formula, system, method, remark, result
polar orthorhombic (Pca21) HfO2 with Ti on 6.25% of the cation sites, "(111) film at +3% biaxial strain, one quasi-random Hf30Ti2O64 cell", DFT-LDA, not checked against measurements; linear only in small fields, mean static permittivity (at fixed strain) 28.6; static permittivity normal to the film (at fixed strain) 26.4; static permittivity along the long axis a (at fixed strain) 23.0; static permittivity along b (at fixed strain) 31.9; static permittivity along the polar axis c (at fixed strain) 31.0
polar orthorhombic (Pca21) ZrO2 with Gd on 6.25% of the cation sites and Ta on 6.25% of the cation sites, "stress-free, one quasi-random Zr28Gd2Ta2O64 cell", r2SCAN+rVV10, -, mean static permittivity (at fixed strain) 25.7; static permittivity along the long axis a (at fixed strain) 21.9; static permittivity along b (at fixed strain) 27.8; static permittivity along the polar axis c (at fixed strain) 27.3
Ge-doped tetragonal Hf0.25Zr0.75O2 (P42/nmc) with 3.12% of the cation sites substituted, "zero pressure, one Zr24Hf7GeO64 SQS", HSE06 hybrid DFT, the same calculation in r2SCAN+rVV10 missed its lab check, mean static permittivity (at fixed strain) 49.3; lowest principal static permittivity (at fixed strain) 18.8; middle principal static permittivity (at fixed strain) 64.2; highest principal static permittivity (at fixed strain) 64.9
SrHfO3 perovskite, "+2% biaxial strain in the (001) film plane, Pnma symmetry, pseudocubic axes a ≤ b, one domain, cell shape and volume fixed, 0 K", DFT (PBEsol), not checked against measurements, mean static permittivity 37.6; static permittivity normal to the film 28.3; static permittivity along a 42.3; static permittivity along b 42.3; static permittivity along c 28.3
"O-deficient, Sm-doped monoclinic ZrO2 (P21/c), 12.5% of cation sites holding Sm and 3.12% of O sites empty for charge neutrality", "zero pressure, one Zr28Sm4O62 SQS", r2SCAN meta-GGA, -, mean static permittivity (at fixed strain) 20.4; lowest principal static permittivity (at fixed strain) 17.4; middle principal static permittivity (at fixed strain) 21.0; highest principal static permittivity (at fixed strain) 22.6
rock-salt MgO supercell with 4 of its 16 Mg atoms replaced by Be, "one quasi-random cell, (001) film at 0% biaxial strain, space group P1, pseudocubic axes a ≤ b, single domain at 0 K and fixed strain", DFT (PBEsol), "the same calculation in r2SCAN+rVV10 missed its lab check; r2SCAN+rVV10 misses the rise in permittivity seen in real (Be,Mg)O films", mean static permittivity 10.2; static permittivity normal to the film 10.6; static permittivity along a 9.80; static permittivity along b 10.3; static permittivity along c 10.6
polar Pca2₁ ZrO2 with cation-site fractions of 6.25% Y and 6.25% Ta, "zero pressure, one Zr28Y2Ta2O64 SQS", HSE06 hybrid DFT, -, mean static permittivity (at fixed strain) 25.2; static permittivity along the long axis a (at fixed strain) 21.3; static permittivity along b (at fixed strain) 27.5; static permittivity along the polar axis c (at fixed strain) 26.9
KNbO3 perovskite, "(001)-oriented film under -2% biaxial strain, space group P4mm, pseudocubic axes with a ≤ b, single domain, 0 K, constant strain", DFT (PBEsol), "the same calculation in r2SCAN+rVV10 missed its lab check; the cell is polar, so this may be a frozen ferroelectric's response", mean static permittivity 214; static permittivity normal to the film 15.1; static permittivity along a 310; static permittivity along b 318; static permittivity along c 15.1
a (111) superlattice of perovskite SrTiO3 and BaTiO3, "3 and 1 cation planes in turn, stress-free, space group Cm, pseudocubic axes a ≤ b ≤ c, single domain at 0 K and fixed strain", r2SCAN+rVV10 with PBEsol's Born charges and ε∞, "this method missed its lab check; functionals disagree over twofold along one direction; the cell is polar, so this may be a frozen ferroelectric's response; omits the quantum motion that keeps real SrTiO3 non-polar", mean static permittivity 205; static permittivity normal to the layers 220; static permittivity along a 253; static permittivity along b 196; static permittivity along c 166
polar orthorhombic Hf0.5Zr0.5O2 (space group 29) with cation-site Mg at 3.12% and compensating O vacancies on 1.56% of the O sublattice, "(111) film, εxx = εyy = 0%, single SQS cell (Zr16Hf15MgO63)", DFT-LDA, not checked against measurements, mean static permittivity (at fixed strain) 22.9; static permittivity normal to the film (at fixed strain) 23.2; mean optical permittivity 5.25; static permittivity along the long axis a (at fixed strain) 19.9; static permittivity along b (at fixed strain) 24.6; static permittivity along the polar axis c (at fixed strain) 24.0
BaSnO3 perovskite, "(001)-oriented film under -1% biaxial strain, space group I4/mcm, pseudocubic axes with a ≤ b, single domain, 0 K, constant strain", DFT-LDA, not checked against measurements; functionals give different space groups, mean static permittivity 18.8; static permittivity normal to the film 20.2; static permittivity along a 18.1; static permittivity along b 18.1; static permittivity along c 20.2
"tetragonal Hf0.5Zr0.5O2 in P42/nmc with Sc at 6.25% of the cation sites, compensating O vacancies at 1.56% and non-compensating O vacancies at 3.12% of the O sites", "zero pressure, one Hf15Zr15Sc2O61 SQS", HSE06 hybrid DFT, "the same calculation in r2SCAN+rVV10 missed its lab check; the tetragonal cell is distorted, and is tetragonal only on average", mean static permittivity (at fixed strain) 42.2; lowest principal static permittivity (at fixed strain) 19.6; middle principal static permittivity (at fixed strain) 46.6; highest principal static permittivity (at fixed strain) 60.3
"tetragonal (P42/nmc) ZrO2 with Gd on 6.25% of the cation sites, Ti on 3.12% of the cation sites and compensating vacancies on 1.56% of the O sites", "stress-free, one quasi-random Zr29Gd2TiO63 cell", HSE06 hybrid DFT, the same calculation in r2SCAN+rVV10 missed its lab check, mean static permittivity (at fixed strain) 39.4; lowest principal static permittivity (at fixed strain) 21.6; middle principal static permittivity (at fixed strain) 45.4; highest principal static permittivity (at fixed strain) 51.1
"tetragonal (P42/nmc) HfO2 co-doped with Y on 12.5% and Ti on 6.25% of the cation sites, with compensating vacancies on 3.12% of the O sites", "zero pressure, one Hf26Y4Ti2O62 SQS", DFT (PBEsol), "the same calculation in r2SCAN+rVV10 missed its lab check; the tetragonal cell is distorted, and is tetragonal only on average", mean static permittivity (at fixed strain) 30.3; lowest principal static permittivity (at fixed strain) 27.1; middle principal static permittivity (at fixed strain) 30.9; highest principal static permittivity (at fixed strain) 33.0
polar orthorhombic Hf0.5Zr0.5O2 (space group 29) with cation-site Sr at 3.12% and compensating O vacancies on 1.56% of the O sublattice, "(111) film, εxx = εyy = +3%, single SQS cell (Zr16Hf15SrO63)", r2SCAN+rVV10, not checked against measurements, mean static permittivity (at fixed strain) 29.0; static permittivity normal to the film (at fixed strain) 28.4; mean optical permittivity 4.82; static permittivity along the long axis a (at fixed strain) 22.6; static permittivity along b (at fixed strain) 29.9; static permittivity along the polar axis c (at fixed strain) 34.4
polar orthorhombic ZrO2 (space group 29) with cation-site Be at 3.12% and compensating O vacancies on 1.56% of the O sublattice, "(001) film, εxx = εyy = 0%, single SQS cell (Zr31BeO63)", DFT-LDA, not checked against measurements, mean static permittivity (at fixed strain) 25.3; static permittivity normal to the film (at fixed strain) 28.1; mean optical permittivity 5.39; static permittivity along the long axis a (at fixed strain) 21.3; static permittivity along b (at fixed strain) 26.6; static permittivity along the polar axis c (at fixed strain) 28.1
Mo-doped t-HfO2 (P42/nmc) with 12.5% of cation sites substituted and 6.25% of cation sites vacant for charge compensation, "zero pressure, one Hf26Mo4O64 SQS", r2SCAN meta-GGA, "the same calculation in r2SCAN+rVV10 missed its lab check; the tetragonal cell is distorted, and is tetragonal only on average", mean static permittivity (at fixed strain) 32.5; lowest principal static permittivity (at fixed strain) 18.9; middle principal static permittivity (at fixed strain) 33.7; highest principal static permittivity (at fixed strain) 44.8
rutile TiO2 with 1 Mg for Ti and 1 O vacancy in 8 formula units, "lowest arrangement found, (110) film at -2% biaxial strain, space group Cm, the ideal rutile cell's axes a ≤ b, single domain at 0 K and fixed strain", r2SCAN+rVV10 with PBEsol's Born charges and ε∞, "this method missed its lab check; for one orientation of the dopants; the cell is polar, so this may be a frozen ferroelectric's response; undoped rutile TiO2 comes out much too soft", mean static permittivity 46.3; static permittivity normal to the film 65.8; static permittivity along a 48.0; static permittivity along b 48.0; static permittivity along c 43.0
t-HfO2:Ba (P42/nmc) with 3.12% Ba on the cation sublattice and 1.56% charge-compensating V_O on the O sublattice, "Hf31BaO63 SQS supercell, one configuration, matched to the polar phase's (001) plane at -2% biaxial strain, own lowest-energy orientation", r2SCAN+rVV10, "this method missed its lab check; the tetragonal cell is distorted, and is tetragonal only on average", "mean static permittivity (at fixed strain) 28.8; static permittivity normal to the film (at fixed strain, with its fourfold axis in the film's plane) 27.0; lowest principal static permittivity (at fixed strain) 24.9; middle principal static permittivity (at fixed strain) 26.5; highest principal static permittivity (at fixed strain) 35.0"
P21/c Hf0.5Zr0.5O2 with 12.5% of the cations replaced by Al and 12.5% by Ta, "zero pressure, one Hf12Zr12Al4Ta4O64 SQS", r2SCAN meta-GGA, -, mean static permittivity (at fixed strain) 20.2; lowest principal static permittivity (at fixed strain) 17.2; middle principal static permittivity (at fixed strain) 20.7; highest principal static permittivity (at fixed strain) 22.6
charge-compensated Y/Ga co-doped polar orthorhombic Hf0.5Zr0.5O2 (Pca2_1) with Y on 6.25% and Ga on 6.25% of cation sites and vacancies on 3.12% of O sites, "zero pressure, one Hf14Zr14Y2Ga2O62 SQS", r2SCAN+rVV10, -, mean static permittivity (at fixed strain) 23.8; static permittivity along the long axis a (at fixed strain) 19.6; static permittivity along b (at fixed strain) 23.0; static permittivity along the polar axis c (at fixed strain) 28.9
"t-ZrO2 (space group P42/nmc) with 12.5% Ce placed in adjacent cation planes in turn, the planes perpendicular to c of the polar phase", "Zr28Ce4O64 supercell, cell shape and volume relaxed to zero stress", DFT-LDA, the same calculation in r2SCAN+rVV10 missed its lab check, mean static permittivity (at fixed strain) 38.5; lowest principal static permittivity (at fixed strain) 23.4; middle principal static permittivity (at fixed strain) 42.3; highest principal static permittivity (at fixed strain) 49.8
polar orthorhombic (Pca21) ZrO2 with Sc on 12.5% of the cation sites and F on 6.25% of the anion sites, "stress-free, one quasi-random Zr28Sc4O60F4 cell", r2SCAN meta-GGA, -, mean static permittivity (at fixed strain) 23.9; static permittivity along the long axis a (at fixed strain) 20.7; static permittivity along b (at fixed strain) 25.0; static permittivity along the polar axis c (at fixed strain) 26.1
polar orthorhombic (Pca21) HfO2 with Lu on 6.25% of the cation sites and Nb on 6.25% of the cation sites, "stress-free, one quasi-random Hf28Lu2Nb2O64 cell", DFT-LDA, -, mean static permittivity (at fixed strain) 21.9; static permittivity along the long axis a (at fixed strain) 19.8; static permittivity along b (at fixed strain) 24.4; static permittivity along the polar axis c (at fixed strain) 21.6
"O-deficient, Fe-doped monoclinic Hf0.5Zr0.5O2 (P21/c), 6.25% of cation sites holding Fe and 1.56% of O sites empty for charge neutrality", "zero pressure, one Hf15Zr15Fe2O63 SQS", HSE06 hybrid DFT, -, mean static permittivity (at fixed strain) 18.3; lowest principal static permittivity (at fixed strain) 15.9; middle principal static permittivity (at fixed strain) 19.0; highest principal static permittivity (at fixed strain) 20.1
tetragonal (P42/nmc) ZrO2 with Ba on 3.12% of the cation sites and Nb on 6.25% of the cation sites, "stress-free, one quasi-random Zr29Nb2BaO64 cell", DFT-LDA, "the same calculation in r2SCAN+rVV10 missed its lab check; the cell is held, and may deform if free", mean static permittivity (at fixed strain) 40.5; lowest principal static permittivity (at fixed strain) 23.0; middle principal static permittivity (at fixed strain) 46.9; highest principal static permittivity (at fixed strain) 51.5
"O-deficient, Ba-doped monoclinic Hf0.5Zr0.5O2 (P21/c), 3.12% of cation sites holding Ba and 1.56% of O sites empty for charge neutrality", "Zr16Hf15BaO63 SQS supercell, one configuration, matched to the polar phase's (001) plane at +2% biaxial strain, own lowest-energy orientation", r2SCAN meta-GGA, not checked against measurements, "mean static permittivity (at fixed strain) 19.3; static permittivity normal to the film (at fixed strain, with its long axis in the film's plane and its twofold axis in the film's plane) 21.4; mean optical permittivity 4.67; lowest principal static permittivity (at fixed strain) 16.4; middle principal static permittivity (at fixed strain) 19.9; highest principal static permittivity (at fixed strain) 21.5"
t-HfO2:Be (P42/nmc) with 3.12% Be on the cation sublattice and 1.56% charge-compensating V_O on the O sublattice, "Hf31BeO63 SQS supercell, one configuration, matched to the polar phase's (111) plane at 0% biaxial strain, own lowest-energy orientation", r2SCAN meta-GGA, "the same calculation in r2SCAN+rVV10 missed its lab check; the tetragonal cell is distorted, and is tetragonal only on average; linear only in small fields; the atoms moved further after the cell was relaxed, which leaves some stress", "mean static permittivity (at fixed strain) 31.0; static permittivity normal to the film (at fixed strain, with its fourfold axis at about 55° to the film's normal) 28.3; lowest principal static permittivity (at fixed strain) 20.1; middle principal static permittivity (at fixed strain) 33.5; highest principal static permittivity (at fixed strain) 39.5"
perovskite KTaO3, "(001) film at -3% biaxial strain, space group I4cm, pseudocubic axes a ≤ b, single domain at 0 K and fixed strain", DFT-LDA, "the same calculation in r2SCAN+rVV10 missed its lab check; functionals give different space groups; the cell is polar, so this may be a frozen ferroelectric's response; the soft mode is very sensitive to the pseudopotentials", mean static permittivity 33.9; static permittivity normal to the film 25.0; static permittivity along a 38.4; static permittivity along b 38.4; static permittivity along c 25.0
charge-compensated La/Ga co-doped polar orthorhombic Hf0.5Zr0.5O2 (Pca2_1) with La on 3.12% and Ga on 3.12% of cation sites and vacancies on 1.56% of O sites, "zero pressure, one Hf15Zr15LaGaO63 SQS", DFT-LDA, -, mean static permittivity (at fixed strain) 23.2; static permittivity along the long axis a (at fixed strain) 21.0; static permittivity along b (at fixed strain) 24.4; static permittivity along the polar axis c (at fixed strain) 24.3
ZrO2 in the monoclinic P21/c phase, "epitaxial constraint: polar phase (011), biaxial strain +3%, orientation chosen by lowest energy for this phase", DFT (PBEsol), not checked against measurements, "mean static permittivity (at fixed strain) 23.0; static permittivity normal to the film (at fixed strain, with its long axis at about 45° to the film's normal, its twofold axis in the film's plane and the normal within its obtuse angle) 23.4; mean optical permittivity 5.54; lowest principal static permittivity (at fixed strain) 19.3; middle principal static permittivity (at fixed strain) 24.8; highest principal static permittivity (at fixed strain) 25.0"
P21/c HfO2 with 6.25% of the cations replaced by Y and 6.25% by Nb, "Hf28Y2Nb2O64 SQS supercell, one configuration, matched to the polar phase's (001) plane at +2% biaxial strain, own lowest-energy orientation", DFT (PBEsol), not checked against measurements, "mean static permittivity (at fixed strain) 19.2; static permittivity normal to the film (at fixed strain, with its long axis in the film's plane and its twofold axis in the film's plane) 22.2; mean optical permittivity 5.03; lowest principal static permittivity (at fixed strain) 15.8; middle principal static permittivity (at fixed strain) 19.5; highest principal static permittivity (at fixed strain) 22.3"